We ran DFT (PBEsol) on an orthorhombic LaLuO3(001) slab (5.8-Å-thick slab) and found that its electron affinity is 2.28 eV.